the reaction CCHC* → CHC* + C* on Rh(111) precovered with 6.0 N per nm² (1.01 nm² cell) was studied in optB88-vdW//rev-vdW-DF2 (remark: the same calculation in rev-vdW-DF2 missed its lab check on clean surfaces' barriers; the layer has a lower arrangement that the search missed), where its forward activation barrier from the adsorbed reactant equals 1.55 eV, its Ea,rev (from separately adsorbed products) equals 0.77 eV and its ΔEa,app (covered − clean), with gas-phase reference states equals 1.31 eV.
Within optB88-vdW//rev-vdW-DF2, the loss of one H atom from adsorbed HCOOH to the Mo(321) surface, leaving COOH* and H*, at a CO precoverage of 9.0 per nm² (1.11 nm² of surface per periodic cell) (remark: the same calculation in rev-vdW-DF2 missed its lab check on clean surfaces' barriers; the surface itself rearranges; the layer has a lower arrangement that the search missed; the layer rearranges into a higher form than its reference, and a lower one may exist; the search may have missed a lower arrangement of the layer) is found to have a forward activation barrier from the adsorbed reactant of 0.53 eV.
the elementary step MoO2Br2* → MoOBr2* + O* on the Si termination of Mo3Si(110) at 7.4 nm⁻² Cl precoverage (1.35 nm² of surface per periodic cell) was studied in RPBE//rev-vdW-DF2 (remark: the layer rearranges into a higher form than its reference, and a lower one may exist; the saddle has no imaginary mode on a rigid slab), where its forward activation barrier from the adsorbed reactant equals 2.02 eV.
the reaction CH4* → CH3* + H* on Ru(10-15) precovered with 7.4 CH3 per nm² (1.35 nm² cell) was studied in optB88-vdW//rev-vdW-DF2 (remark: the same calculation in rev-vdW-DF2 missed its lab check on clean surfaces' barriers), where its forward activation barrier from the adsorbed reactant equals 1.07 eV, its Ea,rev (from separately adsorbed products) equals 0.45 eV, its ETS − E(gas-phase reactant) equals 0.83 eV and its ΔEa,app (covered − clean), with gas-phase reference states equals 0.56 eV.
Within rev-vdW-DF2, the dissociation of adsorbed CHCCHC into adsorbed CCHCC and H on the Al/Ru-terminated RuAl(110) surface (remark: this method missed its lab check) is found to have a forward activation barrier from the adsorbed reactant of 0.74 eV.
SiH2I* → SiH2* + I* on Si-terminated HfSi(210) (b < c < a) was studied in optB88-vdW//rev-vdW-DF2 (remark: the same calculation in rev-vdW-DF2 missed its lab check), where its forward activation barrier from the adsorbed reactant equals 0.00 eV.
the reaction (Cp)* → CHCHCHCHCH* on Al-terminated Ni2Al3(10-11) was studied in r²SCAN+rVV10//rev-vdW-DF2 (remark: the same calculation in rev-vdW-DF2 missed its lab check), where its forward activation barrier from the adsorbed reactant equals 1.60 eV.
the reaction Ir(CH2CHCH2)(CO)* → Ir(CH2CHCH2)* + CO* on Ir(100) was studied in rev-vdW-DF2 (remark: this method missed its lab check), where its forward activation barrier from the adsorbed reactant equals 0.31 eV.